| formula | symmetry | functional | result | expt. |
|---|---|---|---|---|
| Ba2Pt4Sn3Ge | P-4m2 | r2SCAN | reflectance at a wavelength of 450 nm 43 %; reflectance at a wavelength of 550 nm 59 %; reflectance at a wavelength of 633 nm 66 %; reflectance at a wavelength of 650 nm 67 % | - |
| Hf3Zr2Bi2 | C2/m | r2SCAN | Hf 5d orbital occupancy per atom 3.0; EF-referenced center of mass of the occupied Hf 5d partial DOS -1.65 eV; Zr 4d orbital occupancy per atom 3.2; EF-referenced center of mass of the occupied Zr 4d partial DOS -1.42 eV; Bi 6s orbital occupancy per atom 1.6; EF-referenced center of mass of the occupied Bi 6s partial DOS -11.81 eV | - |
| GaSnSe3 | Cmc2_1 | r2SCAN+rVV10 | unscreened plasma energy of the conduction electrons 1.99 eV; smallest principal value of unscreened ħω_p 0.90 eV; lowest volume plasmon energy Ep 0.73 eV; threshold photon energy ħω_ib for interband absorption 1.68 eV; above-plasmon transparency window width 0.95 eV; solar absorptance αs (opaque) 70 % | - |
| Mn5Si3 | I4/mcm | r2SCAN | enthalpy of formation -0.31 eV/atom | Mn5Si3 (P63/mcm): formation enthalpy = -200.9 kJ/mol (298 K) |
| La2Cu4Zn3Ga | P-4m2 | r2SCAN | N(EF) 0.59 per eV per atom | - |
| Ti5Ga2P2 | Cmce | r2SCAN | Ti 3d orbital occupancy per atom 3.0; EF-referenced center of mass of the occupied Ti 3d partial DOS -1.80 eV; Ga 4s orbital occupancy per atom 1.3; EF-referenced center of mass of the occupied Ga 4s partial DOS -6.48 eV; Ga 4p orbital occupancy per atom 2.5; EF-referenced center of mass of the occupied Ga 4p partial DOS -2.21 eV | - |
| YAuO3 | Pbcm | r2SCAN | volume per atom 13.4 Å3/atom | - |
| H2O | C222_1 | r2SCAN+rVV10 | average H Bader charge 0.65 e; average O Bader charge -1.29 e | - |
| Li4FeRuO6 | C2 | r2SCAN+U | effective hole mass 13° away from the [10−1] direction 3.6 m_0; effective hole mass 13° away from the [101] direction 5.2 m_0; hole effective mass along b 24 m_0 | - |
| CdInSnCl5 | C2/c | r2SCAN+rVV10 | Cd 4d orbital occupancy per atom 10; centre of gravity of the occupied Cd 4d states with respect to the top of the valence band -7.95 eV; In 5s orbital occupancy per atom 2.0; centre of gravity of the occupied In 5s states with respect to the top of the valence band -1.95 eV; In 5p orbital occupancy per atom 0.7; Sn 5s orbital occupancy per atom 2.0 | - |
| SrMgCuSi2 | I-4m2 | r2SCAN | imaginary part of the interband dielectric function at 3 eV 12; imaginary part of the interband dielectric function at 5 eV 7.9 | - |
| Mn2VGa | Fm-3m | r2SCAN | elastic tensor component C11 146 GPa; elastic tensor component C12 82.4 GPa; elastic tensor component C44 110 GPa | - |
| Ta2NbRh3 | P4/mmm | r2SCAN | tantalum electric field gradient (Vzz) -0.34 ×10²¹ V/m²; EFG asymmetry parameter η at the Ta site 0.00; magnitude of e²qQ/h at the Ta site 25.8 MHz; highest ν_NQR(Ta) 5.53 MHz; niobium electric field gradient (Vzz) -1.53 ×10²¹ V/m²; EFG asymmetry parameter η at the Nb site 0.00 | - |
| TaNb2W3 | P4/mmm | r2SCAN | imaginary part of the interband dielectric function at 0.5 eV 33; imaginary part of the interband dielectric function at 0.75 eV 25; imaginary part of the interband dielectric function at 1 eV 24; imaginary part of the interband dielectric function at 1.25 eV 22; imaginary part of the interband dielectric function at 1.5 eV 24; imaginary part of the interband dielectric function at 2 eV 16 | - |
| La12Ni6Ga | Im-3 | r2SCAN | lanthanum electric field gradient (Vzz) -5.98 ×10²¹ V/m²; EFG asymmetry parameter η at the La site 0.60; magnitude of e²qQ/h at the La site 29.8 MHz; highest ν_NQR(La) 6.14 MHz; nickel electric field gradient (Vzz) 6.83 ×10²¹ V/m²; EFG asymmetry parameter η at the Ni site 0.50 | - |
| Fe3InSn5 | P6/mmm | r2SCAN | CIE L* 84; a* (CIELAB colour) -2; b* 0.00; CIE 1976 a,b chroma 2 | - |